Formula  Space group  Case  Method  Remark  Energy relative to the R3m order [meV/atom]
Al₂NP  P-4m2  Pm ordering, 67% unlike pairs  GGA-PBE  doubtful: it includes the strain energy of another functional's geometry  -52.76